- trigonal As$_{2}$O$_{3}$ (P31c), at 10 gigapascals: r2SCAN+D3(BJ) relative permittivity ε$_{r}$ (electronic contribution, averaged over directions) 5.214, zero-frequency electronic refractive index (directional average) 2.284, optical birefringence (extraordinary minus ordinary) 0.196; vs expt.: As2O3 (claudetite) at ambient pressure: refractive index = 1.92 (at 589 nm, anisotropic crystal); As2O3 (claudetite, P21/c) at ambient pressure: size of the birefringence = 0.14 (greatest minus least index)
- hexagonal YAgO$_{2}$ (P6$_{3}$/mmc): MS-PBEl volume per atom 16.8 Å³ per atom
- ramsdellite TiO$_{2}$ (Pnma), at 10 gigapascals: rigid-ion Morse (force field) (remark: without LO-TO splitting) highest-frequency Γ mode without LO–TO splitting 932 cm⁻¹; vs expt.: TiO2 (rutile, P42/mnm) at ambient pressure: highest zone-centre phonon = 826 cm⁻¹ (Raman-active B2g mode)
- Mg3Zn2Se5 (I-4m2): DFT-r2SCAN direction-averaged hole mass m$_{h}$ (harmonic mean) 0.461 m₀
- KMnO2 (P2/c, monoclinic): DFT-PBEsol average of the 6 shortest interatomic distances from the K site 2.642 Å
- tetragonal Mg$_{2}$AgAlSe$_{4}$ (I-42m), biaxially strained by +1.6% in the (001) plane: TPSS volume per atom 26.1 Å³ per atom
- SrPdIn (C2/m): AM05 DOS near E$_{F}$ (about ±0.2 eV) 0.597 states/eV per atom
- hexagonal SrNiCuSi (P6$_{3}$mc): DFT-PBEsol resistivity ρ at 300 K 12.4 μΩ·cm